We ran hybrid DFT (HSE06) on Cr on Al's site in α-Al2O3 (R-3c) (charge 0, spin 3/2, about C3 symmetry, nucleus: Al with 6 O at 1.84 to 1.98 Å, 3.26 Å from the atom with the most spin, mean of 3 alike) (remark: the isotropic part lacks core polarization) and found that its principal ²⁷Al hyperfine value (smallest in size) is 2.12 MHz, its principal ²⁷Al hyperfine value (middle in size) is 2.19 MHz and its principal ²⁷Al hyperfine value (largest in size) is 4.22 MHz.
When initially bare Ge(100), with buckled dimers (p(2×2)), after adsorbing 6.3 Cl per nm² (1.28 nm² cell) is calculated with r2SCAN+rVV10 (remark: this method missed its lab check on level shifts), the shift of the vacuum level from the unmodified surface (against the potential deep in the slab) is 1.38 eV.
When a free-standing (-111) film of 5 cation layers cut from monoclinic (P21/c) HfO2 (1×2 cell, bare) is calculated with r2SCAN+rVV10 (remark: not checked against measurements), the surface energy (mean of both faces) is 1.50 J/m2, the energy relative to the bulk monoclinic (P21/c) phase is 409.0 meV per cation and the magnitude of the difference between its faces' vacuum levels is 0.00 eV.
We ran transition-state theory on HSE06-D3(BJ)//r2SCAN+rVV10 on the reaction [C6H6N]* + HfCl4 → Cl* + [C6H6N]HfCl3 at a full inhibitor layer of aniline (bound by aniline + OH* → C6H6N* + H2O; 2.7 per nm²) on amorphous MoO3 with an OH density of 4.1 nm⁻², as a model of native Mo oxide (surface cell area 1.46 nm², p = 10 Pa) (remark: not checked against measurements; from a constrained structure, not a true saddle; its electronic state is in doubt; one patch of a glass that a learned potential made; the products lie above the transition state; with estimated vibrations) and found that its log10 of the net rate per site in s⁻¹, ignoring competing reactions (150 °C) is -9.8, its log10 of the net rate per site in s⁻¹, ignoring competing reactions (250 °C) is -6.1 and its log10 of the net rate per site in s⁻¹, ignoring competing reactions (350 °C) is -5.1.
We ran harmonic transition-state theory on RPBE//rev-vdW-DF2 on the reaction Ru(EtCp)(dmpd)* + O* → Ru(CH3C(CH2)CHC(CH2)CH2)(EtCp)* + OH* on Ru(10-15) (dmpd: 2,4-dimethylpentadienyl) (remark: the barrier may be too low, as DFT didn't follow the whole path; the barrier may be far too high, as the path may not begin at the reactant's lowest pose) and found that its log10 of the forward rate constant in s⁻¹ (200 °C, per site at unit coverages) is -17.2, its log10 of the forward rate constant in s⁻¹ (300 °C, per site at unit coverages) is -12.2, its log10 of the forward rate constant in s⁻¹ (400 °C, per site at unit coverages) is -8.7 and its log10 of the backward rate constant in s⁻¹ (300 °C, per site at unit coverages) is -14.6.
When the reactant complex of the gas-phase protolysis CuCl + (CH3)3CNH2 → Cu((CH3)3CNH) + HCl (spin singlet) is calculated with PW6B95-D3(BJ)//ωB97X-D3(BJ) (remark: not checked against measurements), the enthalpy at 298 K relative to the separated reactants is -176.1 kJ/mol.
We ran PBE0-D3(BJ)//ωB97X-D3(BJ) on gaseous GaI2 (name: gallium diiodide) (remark: not checked against measurements; probably a little low, as the bonds to iodine come out too short) and found that its vertical electron affinity is 2.37 eV and its anion vertical detachment energy is 3.36 eV.
When the gas-phase dissociative electron attachment e⁻ + NbF3Cl2 → NbF2Cl2⁻ + F is calculated with ωB97M-V//ωB97X-D3(BJ) (remark: not checked against measurements; a ground state's spin is unsure), the thermochemical threshold energy at 0 K is 2.77 eV.
When the gas-phase dissociation Ni(CO)3(py)⁻ → Ni(CO)2(py)⁻ + CO (py: pyridine) is calculated with ωB97M-V//ωB97X-D3(BJ) (remark: not checked against measurements), the dissociation energy at 0 K is 0.71 eV.
We ran RPBE on a regular Al-O bond near the interface of Al2O3 on Al0.25Ga0.75N(0001) (1.6 Å into the amorphous Al2O3 from interface 1, the Ga face, (0001), of Al0.25Ga0.75N against Al2O3, total charge 0, reaction: Al-O + H2 → Al-H + H-O) (remark: one path at one site in one model; not checked against measurements) and found that its energy of the initial state relative to the neutral site alone and H2 in the gas is 2.17 eV and its energy of the transition state relative to the neutral site alone and H2 in the gas is 2.66 eV.
We ran r2SCAN+rVV10//rev-vdW-DF2 on cyclo[CH2CH2CH2CHCH2CH2CHCH] on Si-terminated PtSi(011) (axes b < a < c) (remark: the same calculation in rev-vdW-DF2 missed its lab check) and found that its formation energy (against CH4(g) and H2(g)) is 5.92 eV.
We ran PBE0-D3(BJ)//ωB97X-D3(BJ) on the gas-phase dissociation GaMe(OH2) → GaMe + H2O (remark: not checked against measurements) and found that its bond dissociation energy at 0 K is 0.20 eV.
We ran RPBE//rev-vdW-DF2 on SiH3 adsorbed on the Cl-precovered Si-terminated C54-TiSi2(111) surface (7.3 Cl/nm²) (slab area 1.36 × 10⁻¹⁴ cm² per cell) (remark: the same calculation in rev-vdW-DF2 missed its lab check on clean surfaces; the surface itself rearranges; the layer rearranges into a lower form than its reference; an adsorbed state may be short-lived; the layer has a lower arrangement that the search missed; may include a further rebuilding of the surface) and found that its formation energy (against SiH4(g) and H2(g)) is -0.05 eV and its change in adsorption energy from the clean surface (positive if weaker) is -0.07 eV.
When SiH4 adsorbed on bare rutile GeO2(110) (coverage 0.93 per nm², reacted: split into SiH3 (on O) and H (on Ge), 1 Si-H bond opened) is calculated with rev-vdW-DF2//r2SCAN+rVV10 (remark: not checked against measurements; depends on the slab's thickness; other products may be lower), the reactive adsorption energy from the gas (negative if exothermic) is -1.74 eV.
We ran ωB97M-V without VV10//ωB97X-D3(BJ) on gaseous SnH(NMe2)2 (name: bis(dimethylamido)hydridotin) (remark: not checked against measurements) and found that its mean static electronic polarizability is 19.0 Å³.
We ran scalar-relativistic MP2 on an isolated pair of neutral P and Kr atoms (lowest electronic state found, relative to the separate atoms) (remark: not checked against measurements) and found that its interaction energy (1.1 Å apart) is 78.26 eV, its interaction energy (1.2 Å apart) is 52.89 eV, its interaction energy (1.3 Å apart) is 35.60 eV, its interaction energy (1.4 Å apart) is 24.01 eV, its interaction energy (1.5 Å apart) is 16.32 eV and its interaction energy (1.6 Å apart) is 11.24 eV.
When HfCl4 adsorbed on a full inhibitor layer of butylphosphonic acid (bound by BuPO3H2 + OH* → PC4H10O3* + H2O; 3.4 per nm²) on amorphous SiO2 with 4.1 OH per nm² (1.45 nm² cell, gas at 10 Pa) is calculated with transition-state theory on HSE06-D3(BJ)//r2SCAN+rVV10 (remark: not checked against measurements; one patch of a glass that a learned potential made; the slab has a lower form; with estimated vibrations), the log10 of the equilibrium fractional coverage by the intact molecule, ignoring reactions (250 °C) is 0.0.
We ran ωB97M-V//ωB97X-D3(BJ) on the gas-phase dissociation InBr3(NCMe)⁺ → InBr3 + MeCN⁺ (NCMe: acetonitrile) (remark: not checked against measurements) and found that its dissociation energy at 0 K is 3.58 eV.
When an O vacancy with added S near the interface of amorphous Al2O3 on amorphous InGa3Zn2O8 (0.3 Å into the amorphous InGa3Zn2O8 from interface 1) is calculated with TASK (remark: one site in one model; a metastable level in HSE06; includes a wider rearrangement of the stack; the same calculation in HSE06 missed its lab check), the transition level above valence band of amorphous InGa3Zn2O8 (+2/+1) is 1.13 eV.
When S substituting for Si at the Σ9 (221)[1-10] symmetric tilt grain boundary in fluorite CoSi2 (one segregated atom for every 1.27 nm² of boundary) is calculated with RPBE (remark: not checked against measurements), the segregation energy from a substitutional site in bulk CoSi2 (negative if bound) (most stable site) is -0.75 eV.
We ran rev-vdW-DF2 on SiH2Cl adsorbed on Si-terminated tetragonal MoSi2(112) precovered with 12.1 O per nm² (1.24 nm² cell) (remark: the surface itself rearranges; the layer has a lower arrangement that the search missed; may include a further rebuilding of the surface) and found that its net Bader charge on the adsorbate is -0.08 e, its work function change on adsorption is -0.27 eV and its highest harmonic wavenumber of the adsorbate is 2176 cm-1.
We ran LAK with a full core hole on r2SCAN geometries on an O atom (of a hydroxyl; neighbours In at 2.16 Å (which has 6 O), In at 2.17 Å (6 O), In at 2.38 Å (5 O); H at 1.003 Å; 1.0 Å from the defect) at interstitial H (charge +1; as a hydroxyl; nearest metals Zn at 2.4 Å, In at 2.7 Å, In at 2.9 Å, In at 2.9 Å and In at 2.9 Å) in amorphous phase of In-Ga-Zn-O with 5:1:3 cation stoichiometry (spectral broadening 1 eV, measured ZnO peak used as the energy calibration standard) (remark: not checked against measurements; a learned potential made the glass; includes a lasting rearrangement of the glass) and found that its peak cross-section of the O K-edge absorption (1st of 3 peaks) is 0.65 Mb, its peak cross-section of the O K-edge absorption (2nd of 3 peaks) is 1.22 Mb and its peak cross-section of the O K-edge absorption (3rd of 3 peaks) is 0.46 Mb.
When oxygen interstitial (O_i) in a-In-Ga-Zn-O with In:Ga:Zn = 1:3:2 (Fermi level at the conduction band edge, relative to ½O2) is calculated with hybrid DFT (HSE06) (remark: a learned potential made the glass; not checked against measurements, and a related check on crystals missed), the standard deviation over sites of the formation energy (charge 0) is 0.20 eV and the standard deviation over sites of the formation energy (charge -2) is 0.35 eV.
When Mo(EtCp) adsorbed on Mo(110) is calculated with rev-vdW-DF2, the shortest bond from adsorbate Mo to surface Mo is 2.40 Å, the shortest bond from adsorbate H to surface Mo is 2.07 Å, the shortest bond from adsorbate C to surface Mo is 2.19 Å, the longest C-C bond length within the adsorbate is 1.52 Å, the C-H bond length within the adsorbate is 1.15 Å and the Mo-C bond length within the adsorbate is 2.51 Å.
When gaseous PF3 (name: phosphorus trifluoride) is calculated with ωB97M-V//ωB97X-D3(BJ) (remark: the ion is at best metastable), the P 3p share of the extra electron's orbital in the relaxed anion is 78 %, the F 2p share of the extra electron's orbital in the relaxed anion is 20 % and the root-mean-square radius of the extra electron's orbital in the relaxed anion is 1.5 Å.
When the reaction HBr(g) → HBr(surface, split or whole) on initially bare monoclinic ZrO2(-111), after adsorbing 5.3 HBr per nm² (1.33 nm² cell) is calculated with RPBE//r2SCAN+rVV10 (remark: not checked against measurements; a rebuilt layer, which a real surface needn't reach), the mean reaction energy (from zero up to this coverage) is -0.82 eV and the mean reaction energy (from 3.0 per nm² up to this coverage) is -0.47 eV.
When a pair of neutral Al and V atoms in vacuum (lowest state identified, spin-unrestricted SCF) is calculated with scalar-relativistic CCSD(T) (remark: unlike r2SCAN's), the net number of unpaired spins (0.8 Å apart) is 2 and the net number of unpaired spins (1 Å apart) is 4.
We ran DFT (r2SCAN) on Al on Ga's site next to interstitial H in wurtzite GaN (P63mc) (charge +1, Cs symmetry, local vibrational mode: the 3rd highest of 6, in a phonon gap) and found that its share of the mode's kinetic energy (on the defect's H) is 0.23, its share of the mode's kinetic energy (on a nearby N, the higher in share of 2 such) is 0.20, its share of the mode's kinetic energy (on an N 1.01 Å from the defect's H) is 0.11, its share of the mode's kinetic energy (on a Ga 1.92 Å from the defect's H) is 0.03, its share of the mode's kinetic energy (on a nearby N, the lower in share of 2 such) is 0.03 and its angle of the motion from the c axis (for the defect's H) is 88 degrees.
We ran B3LYP-D4/C-PCM on the third activated complex formed as H3PO4 breaks the Si–N bond of Si(NHSiH3)(NH2)2-NH2 (a cluster mimicking silicon nitride) in aqueous solution (3 further explicit waters, etchant at 1 mol/L, associative path; at this point: H transfer) and found that its Si-N distance (bond to the leaving group) is 1.983 Å and its magnitude of the imaginary frequency is 774 cm-1.
We ran LAK with a full core hole on r2SCAN geometries on an O atom (of a hydroxyl; neighbours Zn at 1.93 Å (which has 4 O), In at 2.08 Å (6 O); H at 0.986 Å; 0.99 Å from the defect) at interstitial H (charge +1; as a hydroxyl; nearest metals Zn at 2.5 Å, In at 2.6 Å, Ga at 3.0 Å, In at 3.0 Å and In at 3.2 Å) in amorphous InGaZnO4 (remark: such values missed their lab check; a learned potential made the glass; includes a lasting rearrangement of the glass) and found that its shift of the onset of the O K-edge absorption (relative to the same atom without the defect) is 1.60 eV and its shift of the centroid of the O K-edge absorption (relative to the same atom without the defect) is 0.95 eV.
When the gas-phase dissociative ionization e⁻ + GeHF3 → GeF3 + H⁺ + 2 e⁻ is calculated with r2SCAN-D4//ωB97X-D3(BJ) (remark: not checked against measurements), the thermochemical threshold energy at 0 K is 17.07 eV.
We ran hybrid DFT (HSE06) on the N-for-O substitution in amorphous In-Ga oxide with 2 In to every 1 Ga (O site originally coordinated by two Ga (1.92, 1.93 Å) and two In (2.12, 2.17 Å), Fermi level at the CBM, relative to ½N2 and ½O2) (remark: a learned potential made the glass; not checked against measurements, and a related check on crystals missed; a single hole may be bound too weakly; one site in one model) and found that its formation energy (charge 0) is 5.15 eV.